Simulation summary

## ZnSe, started as zinc blende
r2SCAN-L results
energy relative to the rocksalt structure: -307.9 meV/atom